Calculated properties

formula, symmetry, system, method, result
Pt2Pd2GeSi3, Pm, -4.5% biaxial strain in the (001) plane, LDA, lattice parameter a 5.315 angstrom; b lattice parameter 3.399 angstrom; lattice constant c 6.303 angstrom; density 11.08 g cm⁻³; mean NN distance 2.394 angstrom; shortest Ge–X distance (X in the first shell) 2.469 angstrom
Fe-Co compound Fe5Co2, Fmmm, (001) in-plane biaxial strain of -1.2%, GGA-PBE, volume per atom 11.3 A^3/atom
lanthanum yttrium oxide LaYO3, R-3c, -, MACE-MPA-0 (machine-learned potential), volume per atom 15.8 A^3/atom
yttrium indium nitride YIn3N4, Pm-3m, -, PET-OMAD-S (machine-learned potential), ΔE_f -0.33 eV atom⁻¹